Crystal, Symmetry, Method, Result
terbium yttrium nitride Tb₄YN₃, R3̄m, r2SCAN meta-GGA, "highest vibration at Γ, without the longitudinal shift 499 cm⁻¹; lowest optical vibration 28 cm⁻¹; frequency of Y in step with its own copies 65 cm⁻¹"
La₃Y₅Pd₄ intermetallic, P4/mmm, r2SCAN meta-GGA, "highest vibration at Γ, without the longitudinal shift 181 cm⁻¹; lowest optical vibration 25 cm⁻¹; frequency of La in step with its own copies 52 cm⁻¹"
selenious anhydride, P2₁2₁2₁, r2SCAN+rVV10, "highest vibration at Γ, without the longitudinal shift 957 cm⁻¹; strongest Raman line between 700 and 1400 cm⁻¹ 899 cm⁻¹; scattering efficiency of the strongest Raman line between 700 and 1400 cm⁻¹ 919.7 10⁻⁹ per cm and steradian; share of the strongest Raman line between 700 and 1400 cm⁻¹ in the spectrum's area 28 %; scattering efficiency of all the Raman lines between 700 and 1400 cm⁻¹, longitudinal ones aside 982.5 10⁻⁹ per cm and steradian"